Rb2Co2PtS4 (Fmmm)
functional: r2SCAN
electrons per atom (filled shells, S 3p): 4.7
band centre from the valence band top (filled shells, S 3p): -4.03 eV

LaMoBO6 (P2_1)
functional: r2SCAN
electrons per atom (filled shells, La 5d): 1.0
band centre from the valence band top (filled shells, La 5d): -2.66 eV
electrons per atom (filled shells, La 4f): 0.2
band centre from the valence band top (filled shells, La 4f): -1.66 eV
electrons per atom (filled shells, Mo 4d): 3.4
band centre from the valence band top (filled shells, Mo 4d): -3.59 eV